- CrHfSi in Pnma, #62, Ta_Hf, 1-in-8 replacement: LDA (remark: doubtful: it includes the strain energy of another functional's geometry) substitution energy 0.49 eV
- Co5Ni3 in Cmmm, #65, Pt_Co (site 1 of 3), 1-in-20 replacement: PET-OMat-S (machine-learned potential) substitution energy -0.20 eV
- cubic KTO, Sn_Ta, 1-in-8 replacement: AM05 (remark: doubtful: it includes the strain energy of another functional's geometry) substitution energy 6.24 eV
- CaPd4Al6 in P-6m2, Pt substituting for Pd (9-fold site), 1 in 12: WC (remark: doubtful: it includes the strain energy of another functional's geometry) substitution energy -0.72 eV
- Ti2TaSb in P42/mmc, Nb substituting for Ta, 1 in 8: r2SCAN+SOC substitution energy -0.29 eV
- LaNi2In in Pmma, Pb substituting for In, 1 in 8: LDA (remark: doubtful: it includes the strain energy of another functional's geometry) substitution energy 0.23 eV
- ClCuH3N in I2_13, #199, Br_Cl, 1-in-8 replacement: MACE-MPA-0 (machine-learned potential) substitution energy 0.38 eV
- Ga4P3As in P2221, Ge substituting for As, 1 in 4: PBEsol substitution energy 1.25 eV